Simulation summary

MgCo2IrC (P4/mmm); r2SCAN meta-GGA; bulk modulus B 189 GPa